Computed values

Calculations on La2LuAl3O9 [Cmmm] (at 1.5 GPa) with GGA-PBE yield a V/N of 10.7 Å³/atom.
With SevenNet-0+D3(BJ) (machine-learned potential), we obtain for GaSrLi3Te4 [P-43m, #215] a V/N of 30.7 Å³/atom.
With r²SCAN, we obtain for VNb4Se8 [P6_3/mmc, #194] a V/N of 20.8 Å³/atom.
With DFT-LDA, we obtain for GaCuAsCl [R3m, #160] a V/N of 17.2 Å³/atom.